First-principles data

La$_2$BiO$_2$ (I4/mmm) | r2SCAN | shear modulus: 32 GPa | Young modulus: 82 GPa
Hf$_2$ZrSb (Cmcm) | r2SCAN | shear modulus: 35 GPa | Young modulus: 94 GPa
Pb$_7$SnTe$_8$ (Fm$\bar{3}$m) | r2SCAN+rVV10 | shear modulus: 28 GPa | Young modulus: 70 GPa
K$_2$CdSnO$_4$ (C2) | r2SCAN | shear modulus: 16 GPa | Young modulus: 42 GPa
Sc$_4$Pt$_2$In$_5$ (Pbam) | r2SCAN | shear modulus: 35 GPa | Young modulus: 92 GPa
NaSr2AlP3 (C2/m) | r2SCAN+rVV10 | shear modulus: 34 GPa | Young modulus: 83 GPa
BaLu2Te4 (Pnma) | r2SCAN+rVV10 | shear modulus: 26 GPa | Young modulus: 65 GPa
Li3BiS3 (R-3) | r2SCAN | shear modulus: 26 GPa | Young modulus: 65 GPa
Cr$_2$Pt$_2$AlGe (P$\bar{6}$m2) | r2SCAN | shear modulus: 63 GPa | Young modulus: 166 GPa
Hf$_2$Zr$_2$C$_3$ (C2/c) | r2SCAN | shear modulus: 137 GPa | Young modulus: 328 GPa
Sc$_4$Pt$_3$Ga (Im$\bar{3}$m) | r2SCAN | shear modulus: 47 GPa | Young modulus: 125 GPa
Bi$_8$Te$_3$ (R$\bar{3}$m) | r2SCAN+rVV10 | shear modulus: 19 GPa | Young modulus: 49 GPa
CsTh2(PO4)3 (C2/c) | r2SCAN | shear modulus: 47 GPa | Young modulus: 121 GPa
Ti$_2$Cu$_3$ (I4/mmm) | r2SCAN | shear modulus: 54 GPa | Young modulus: 145 GPa
ThSe$_2$ (Pnma) | r2SCAN+rVV10 | shear modulus: 33 GPa | Young modulus: 87 GPa
Ba$_2$CuSn$_3$ (Fmmm) | r2SCAN | shear modulus: 29 GPa | Young modulus: 70 GPa
VSiO$_3$ (C2/c) | r2SCAN | shear modulus: 78 GPa | Young modulus: 199 GPa
Cd5Te4Se (R3m) | r2SCAN+rVV10 | shear modulus: 14 GPa | Young modulus: 37 GPa
Y3SbSe2 (Immm) | r2SCAN | shear modulus: 41 GPa | Young modulus: 104 GPa
B2 W$_{0.5}$Mo$_{0.5}$ (Pm$\bar{3}$m) | r2SCAN | shear modulus: 145 GPa | Young modulus: 374 GPa
Nb$_2$N$_3$ (Pnma) | r2SCAN | shear modulus: 150 GPa | Young modulus: 390 GPa
Zr$_2$GaN (P6$_3$/mmc) | r2SCAN | shear modulus: 99 GPa | Young modulus: 244 GPa
Th$_3$B$_2$C$_3$ (P2/m) | r2SCAN | shear modulus: 82 GPa | Young modulus: 201 GPa
Pd3Pt2 (I4/mmm) | PBEsol | shear modulus: 63 GPa | Young modulus: 175 GPa